compound & system & theory & remark & result \\
\hline
InGaZnO$_4$ in the amorphous phase & O atom (neighbours Ga at 1.83 Å (which has 4 O), Zn at 1.87 Å (4 O), In at 2.18 Å (6 O)), defect-free, quenched sample 2, 1 eV broadening, energy scale calibrated to ZnO's measured peak & r²SCAN with half a core hole & not checked against measurements; a learned potential made the glass & peak cross-section of the O K-edge absorption (1st of 3 peaks) 0.79 Mb; peak cross-section of the O K-edge absorption (2nd of 3 peaks) 1.13 Mb; peak cross-section of the O K-edge absorption (3rd of 3 peaks) 0.49 Mb \\
amorphous In-Ga-Zn-O (In:Ga:Zn = 2:1:1) & O atom (neighbours Ga at 1.86 Å (which has 5 O), Zn at 1.87 Å (4 O), In at 2.05 Å (5 O); 2.51 Å from the defect) at an O vacancy (charge +2; the missing O was bonded to 2 In and 2 Zn; nearest metals Zn at 2.2 Å, Zn at 2.4 Å, In at 2.5 Å, In at 2.7 Å and Ga at 2.9 Å), 1 eV broadening, energy scale calibrated to ZnO's measured peak & r²SCAN with a full core hole & not checked against measurements; a learned potential made the glass; includes a lasting rearrangement of the glass & peak cross-section of the O K-edge absorption (1st of 5 peaks) 0.82 Mb; peak cross-section of the O K-edge absorption (2nd of 5 peaks) 0.86 Mb; peak cross-section of the O K-edge absorption (3rd of 5 peaks) 0.56 Mb; peak cross-section of the O K-edge absorption (4th of 5 peaks) 0.59 Mb; peak cross-section of the O K-edge absorption (5th of 5 peaks) 0.54 Mb \\
amorphous In-Ga-Zn-O (In:Ga:Zn = 4:2:3) & O atom (neighbours Zn at 2.00 Å (which has 5 O), In at 2.10 Å (4 O), In at 2.30 Å (5 O), In at 2.31 Å (5 O); 2.6 Å from the defect) at an O vacancy (charge 0; the missing O was bonded to 1 In, 1 Ga and 1 Zn; nearest metals Ga at 1.6 Å, Zn at 1.7 Å, In at 2.3 Å, In at 3.0 Å and Zn at 3.1 Å), 1 eV broadening, energy scale calibrated to ZnO's measured peak & LAK with a full core hole on r²SCAN geometries & not checked against measurements; a learned potential made the glass & peak cross-section of the O K-edge absorption (1st of 3 peaks) 1.16 Mb; peak cross-section of the O K-edge absorption (2nd of 3 peaks) 0.67 Mb; peak cross-section of the O K-edge absorption (3rd of 3 peaks) 0.45 Mb \\
amorphous In-Ga-Zn-O (In:Ga:Zn = 5:1:3) & O atom (neighbours Ga at 1.97 Å (which has 6 O), In at 2.10 Å (6 O), In at 2.11 Å (6 O), In at 2.40 Å (5 O)), defect-free, quenched sample 4, 1 eV broadening, energy scale calibrated to ZnO's measured peak & LAK with a full core hole on r²SCAN geometries & not checked against measurements; a learned potential made the glass & peak cross-section of the O K-edge absorption (1st of 2 peaks) 1.09 Mb; peak cross-section of the O K-edge absorption (2nd of 2 peaks) 0.74 Mb \\
amorphous InZnO_x (In/Zn = 1/1) & O atom (neighbours Zn at 1.93 Å (which has 4 O), Zn at 1.96 Å (4 O), Zn at 2.01 Å (4 O), In at 2.22 Å (6 O)), defect-free, quenched sample 3, 1 eV broadening, energy scale calibrated to ZnO's measured peak & LAK with a full core hole on r²SCAN geometries & not checked against measurements; a learned potential made the glass & peak cross-section of the O K-edge absorption (1st of 2 peaks) 0.88 Mb; peak cross-section of the O K-edge absorption (2nd of 2 peaks) 0.99 Mb \\
amorphous In-Ga-Zn-O (In:Ga:Zn = 3:1:1) & O atom (neighbours In at 2.02 Å (which has 5 O), In at 2.06 Å (6 O), In at 2.09 Å (6 O)), defect-free, quenched sample 4, 1 eV broadening, energy scale calibrated to ZnO's measured peak & r²SCAN with a full core hole & not checked against measurements; a learned potential made the glass & peak cross-section of the O K-edge absorption (1st of 3 peaks) 1.04 Mb; peak cross-section of the O K-edge absorption (2nd of 3 peaks) 0.57 Mb; peak cross-section of the O K-edge absorption (3rd of 3 peaks) 0.58 Mb \\
amorphous In-Ga-Zn-O (In:Ga:Zn = 1:1:2) & O atom (neighbours Zn at 1.90 Å (which has 4 O), In at 2.10 Å (6 O), In at 2.21 Å (6 O)), defect-free, quenched sample 1, 1 eV broadening, energy scale calibrated to ZnO's measured peak & r²SCAN with half a core hole & not checked against measurements; a learned potential made the glass & peak cross-section of the O K-edge absorption (1st of 3 peaks) 0.99 Mb; peak cross-section of the O K-edge absorption (2nd of 3 peaks) 0.92 Mb; peak cross-section of the O K-edge absorption (3rd of 3 peaks) 0.41 Mb \\
amorphous In-Ga-Zn-O (In:Ga:Zn = 3:1:2) & O atom (neighbours Ga at 1.90 Å (which has 4 O), Zn at 2.03 Å (4 O), Zn at 2.05 Å (4 O), In at 2.32 Å (5 O)), defect-free, quenched sample 3, 1 eV broadening, energy scale calibrated to ZnO's measured peak & r²SCAN with a full core hole & not checked against measurements; a learned potential made the glass & peak cross-section of the O K-edge absorption (the only peak) 1.21 Mb \\
amorphous Ga2O3 & O atom (neighbours Ga at 1.85 Å (which has 4 O), Ga at 1.85 Å (4 O), Ga at 2.02 Å (5 O)), defect-free, quenched sample 2, 1 eV broadening, energy scale calibrated to ZnO's measured peak & r²SCAN with half a core hole & not checked against measurements; a learned potential made the glass & peak cross-section of the O K-edge absorption (1st of 2 peaks) 1.41 Mb; peak cross-section of the O K-edge absorption (2nd of 2 peaks) 0.82 Mb \\
amorphous In-Ga-Zn-O (In:Ga:Zn = 5:1:6) & O atom (neighbours Zn at 1.93 Å (which has 4 O), In at 2.07 Å (5 O), In at 2.12 Å (5 O)), defect-free, quenched sample 4, 1 eV broadening, energy scale calibrated to ZnO's measured peak & r²SCAN with half a core hole & not checked against measurements; a learned potential made the glass & peak cross-section of the O K-edge absorption (1st of 3 peaks) 0.88 Mb; peak cross-section of the O K-edge absorption (2nd of 3 peaks) 0.95 Mb; peak cross-section of the O K-edge absorption (3rd of 3 peaks) 0.51 Mb \\
amorphous In-Ga-Zn oxide (In:Ga:Zn = 2:2:1) & O atom (of a hydroxyl; neighbours Ga at 1.89 Å (which has 4 O), Zn at 2.15 Å (5 O); H at 0.967 Å; 0.97 Å from the defect) at interstitial H (charge +1; as a hydroxyl; nearest metals Ga at 2.3 Å, Zn at 2.6 Å, Ga at 2.9 Å, In at 3.1 Å and Ga at 3.2 Å), 1 eV broadening, energy scale calibrated to ZnO's measured peak & LAK with a full core hole on r²SCAN geometries & not checked against measurements; a learned potential made the glass; includes a lasting rearrangement of the glass & peak cross-section of the O K-edge absorption (1st of 2 peaks) 1.42 Mb; peak cross-section of the O K-edge absorption (2nd of 2 peaks) 0.79 Mb \\
amorphous In-Ga-Zn-O (In:Ga:Zn = 1:3:2) & O atom (neighbours Ga at 1.85 Å (which has 4 O), Ga at 1.85 Å (4 O), Zn at 2.06 Å (4 O)), defect-free, quenched sample 4, 1 eV broadening, energy scale calibrated to ZnO's measured peak & r²SCAN with a full core hole & not checked against measurements; a learned potential made the glass & peak cross-section of the O K-edge absorption (1st of 3 peaks) 1.12 Mb; peak cross-section of the O K-edge absorption (2nd of 3 peaks) 1.05 Mb; peak cross-section of the O K-edge absorption (3rd of 3 peaks) 0.39 Mb \\
amorphous InGaO_x (In/Ga = 1/1) & O atom (neighbours Ga at 1.85 Å (which has 5 O), In at 2.07 Å (5 O), In at 2.09 Å (6 O)), defect-free, quenched sample 2, 1 eV broadening, energy scale calibrated to ZnO's measured peak & r²SCAN with half a core hole & not checked against measurements; a learned potential made the glass & peak cross-section of the O K-edge absorption (1st of 3 peaks) 0.92 Mb; peak cross-section of the O K-edge absorption (2nd of 3 peaks) 0.93 Mb; peak cross-section of the O K-edge absorption (3rd of 3 peaks) 0.54 Mb \\
amorphous In-Ga-Zn-O (In:Ga:Zn = 10:1:1) & O atom (neighbours Ga at 1.88 Å (which has 4 O), In at 2.05 Å (5 O), Zn at 2.18 Å (5 O), In at 2.22 Å (6 O)), defect-free, quenched sample 4, 1 eV broadening, energy scale calibrated to ZnO's measured peak & r²SCAN with a full core hole & not checked against measurements; a learned potential made the glass & peak cross-section of the O K-edge absorption (the only peak) 1.01 Mb \\
amorphous In-Ga-Zn oxide (In:Ga:Zn = 2:1:2) & O atom (neighbours Zn at 2.03 Å (which has 4 O), In at 2.09 Å (5 O), In at 2.12 Å (5 O), In at 2.34 Å (6 O); 2.43 Å from the defect) at an O vacancy (charge +2; the missing O was bonded to 2 In and 2 Zn; nearest metals In at 2.4 Å, Zn at 2.7 Å, In at 2.8 Å, Zn at 3.2 Å and In at 3.6 Å), 1 eV broadening, energy scale calibrated to ZnO's measured peak & r²SCAN with a full core hole & not checked against measurements; a learned potential made the glass; includes a lasting rearrangement of the glass & peak cross-section of the O K-edge absorption (1st of 2 peaks) 1.05 Mb; peak cross-section of the O K-edge absorption (2nd of 2 peaks) 0.80 Mb \\
amorphous In-Ga-Zn-O (In:Ga:Zn = 1:2:1) & O atom (neighbours Ga at 1.88 Å (which has 4 O), Zn at 2.01 Å (4 O), In at 2.16 Å (5 O), In at 2.49 Å (7 O)), defect-free, quenched sample 2, 1 eV broadening, energy scale calibrated to ZnO's measured peak & r²SCAN with half a core hole & not checked against measurements; a learned potential made the glass & peak cross-section of the O K-edge absorption (1st of 3 peaks) 1.36 Mb; peak cross-section of the O K-edge absorption (2nd of 3 peaks) 0.91 Mb; peak cross-section of the O K-edge absorption (3rd of 3 peaks) 0.40 Mb \\
In$_2$O$_3$ in the amorphous phase & O atom (neighbours In at 2.12 Å (which has 4 O), In at 2.14 Å (5 O), In at 2.17 Å (6 O)), defect-free, quenched sample 3, 1 eV broadening, energy scale calibrated to ZnO's measured peak & LAK with a full core hole on r²SCAN geometries & not checked against measurements; a learned potential made the glass & peak cross-section of the O K-edge absorption (1st of 4 peaks) 0.82 Mb; peak cross-section of the O K-edge absorption (2nd of 4 peaks) 0.79 Mb; peak cross-section of the O K-edge absorption (3rd of 4 peaks) 0.66 Mb; peak cross-section of the O K-edge absorption (4th of 4 peaks) 0.33 Mb \\
amorphous In-Ga-Zn-O (In:Ga:Zn = 4:1:1) & O atom (neighbours In at 2.06 Å (which has 5 O), In at 2.07 Å (6 O), In at 2.13 Å (6 O)), defect-free, quenched sample 1, 1 eV broadening, energy scale calibrated to ZnO's measured peak & r²SCAN with half a core hole & not checked against measurements; a learned potential made the glass & peak cross-section of the O K-edge absorption (1st of 3 peaks) 1.05 Mb; peak cross-section of the O K-edge absorption (2nd of 3 peaks) 0.76 Mb; peak cross-section of the O K-edge absorption (3rd of 3 peaks) 0.77 Mb \\
amorphous InZnO_x (In/Zn = 1/3) & O atom (neighbours Zn at 1.91 Å (which has 5 O), Zn at 1.99 Å (4 O), Zn at 2.05 Å (4 O), In at 2.11 Å (5 O)), defect-free, quenched sample 4, 1 eV broadening, energy scale calibrated to ZnO's measured peak & r²SCAN with a full core hole & not checked against measurements; a learned potential made the glass & peak cross-section of the O K-edge absorption (1st of 3 peaks) 0.83 Mb; peak cross-section of the O K-edge absorption (2nd of 3 peaks) 1.09 Mb; peak cross-section of the O K-edge absorption (3rd of 3 peaks) 0.64 Mb \\